Simulation summary

| Compound | Method | Remark | Result |
|---|---|---|---|
| amorphous Se₀.₅₁Te₀.₄P₀.₀₉ | r2SCAN+rVV10 | a learned potential made the glass; this method failed its lab check; its conductivities tend to be low | harmonic (Allen-Feldman) thermal conductivity at 100 K 0.130 W/(m K); harmonic (Allen-Feldman) thermal conductivity at 150 K 0.135 W/(m K); harmonic (Allen-Feldman) thermal conductivity at 200 K 0.137 W/(m K); harmonic (Allen-Feldman) thermal conductivity at 250 K 0.138 W/(m K); harmonic (Allen-Feldman) thermal conductivity at 400 K 0.139 W/(m K); harmonic (Allen-Feldman) thermal conductivity at 500 K 0.139 W/(m K) |
| amorphous Ti₀.₅₈Hf₀.₃₇Ge₀.₀₅O₂ | r2SCAN+rVV10 | a learned potential made the glass; this method failed its lab check; its conductivities tend to be low | harmonic (Allen-Feldman) thermal conductivity at 600 K 1.14 W/(m K) |
| amorphous Zr₀.₅₂Ba₀.₃₃Hf₀.₁₅O₁.₆₇ | r2SCAN+rVV10 | a learned potential made the glass; this method failed its lab check; its conductivities tend to be low | harmonic (Allen-Feldman) thermal conductivity at 600 K 0.754 W/(m K) |
| amorphous hafnium lutetium strontium oxynitride (Lu/(Hf+Lu+Sr) = 0.09, Sr/(Hf+Lu+Sr) = 0.06, N/(N+O) = 0.5) | r2SCAN+rVV10 | a learned potential made the glass; this method failed its lab check; its conductivities tend to be low | harmonic (Allen-Feldman) thermal conductivity at 600 K 0.926 W/(m K) |
| amorphous Al₀.₅Bi₀.₅O₁.₅ | r2SCAN+rVV10 | a learned potential made the glass; this method failed its lab check; its conductivities tend to be low | harmonic (Allen-Feldman) thermal conductivity at 600 K 0.699 W/(m K) |
| amorphous Hf₀.₃₇La₀.₃₁Al₀.₂₅Ta₀.₀₇O₁.₇₅ | r2SCAN+rVV10 | a learned potential made the glass; this method failed its lab check; its conductivities tend to be low | harmonic (Allen-Feldman) thermal conductivity at 100 K 0.377 W/(m K); harmonic (Allen-Feldman) thermal conductivity at 150 K 0.513 W/(m K); harmonic (Allen-Feldman) thermal conductivity at 200 K 0.615 W/(m K); harmonic (Allen-Feldman) thermal conductivity at 250 K 0.690 W/(m K); harmonic (Allen-Feldman) thermal conductivity at 400 K 0.812 W/(m K); harmonic (Allen-Feldman) thermal conductivity at 500 K 0.850 W/(m K) |
| amorphous 35.4In2O3-22Ga2O3-42.5GeO2 (mol%) | r2SCAN+rVV10 | a learned potential made the glass; this method failed its lab check; its conductivities tend to be low | harmonic (Allen-Feldman) thermal conductivity at 600 K 0.832 W/(m K) |
| amorphous Hf₀.₇₁Al₀.₁₆Ta₀.₀₈Zr₀.₀₅O₁.₉₆ | r2SCAN+rVV10 | a learned potential made the glass; this method failed its lab check; its conductivities tend to be low | harmonic (Allen-Feldman) thermal conductivity at 600 K 1.01 W/(m K) |
| amorphous Ge40Ga25Se35 | r2SCAN+rVV10 | a learned potential made the glass; this method failed its lab check; its conductivities tend to be low | harmonic (Allen-Feldman) thermal conductivity at 600 K 0.300 W/(m K) |
| amorphous Ta89Y11 oxide | r2SCAN+rVV10 | a learned potential made the glass; this method failed its lab check; its conductivities tend to be low | harmonic (Allen-Feldman) thermal conductivity at 600 K 0.825 W/(m K) |
| amorphous Ge30Te26S24Se20 | r2SCAN+rVV10 | a learned potential made the glass; this method failed its lab check; its conductivities tend to be low | harmonic (Allen-Feldman) thermal conductivity at 600 K 0.144 W/(m K) |
| amorphous Hf₀.₅₁Zr₀.₂₉Y₀.₁₂Ti₀.₀₈O₁.₉₄ | r2SCAN+rVV10 | a learned potential made the glass; this method failed its lab check; its conductivities tend to be low | harmonic (Allen-Feldman) thermal conductivity at 600 K 1.04 W/(m K) |